a fit to the RPA's screening (on r2SCAN's bands) run on AlB2LuO6 (C2/c, #15) finished: screening parameter μ = 1.55 Å⁻¹
a fit to the RPA's screening (on r2SCAN's bands) run on O8Ti3Zn2 (P63mc, #186) finished: screening parameter μ = 1.42 Å⁻¹
a fit to the RPA's screening (on r2SCAN's bands) run on Ba(BF4)F (P21) finished: screening parameter μ = 1.45 Å⁻¹
a fit to the RPA's screening (on r2SCAN's bands) run on CMgN2 (C2/m, #12) finished: screening parameter μ = 1.35 Å⁻¹